Task: estimate the HSE06 result for the V<sub>C</sub> defect in 4H-SiC (lowest formation energy configuration for each q) (remark: it may have changed its form; not checked against measurements).
Answer: thermodynamic transition level ε(+1/0) relative to the valence band maximum under -2% biaxial strain in the (001) plane 1.730 eV